First-principles data

Crystal & System & Method & Remark & Peak total electron-impact ionisation cross-section [Å²] & Electron energy at the ionization cross section maximum [eV] \\
\hline
gaseous ScCl3(C2H4) & name: trichloro(ethylene)scandium & binary-encounter-Bethe (BEB) theory on Hartree-Fock orbitals with an ωB97M-V threshold & not checked against measurements; Hartree-Fock's electronic state may differ from DFT's & 16.9 & 72 \\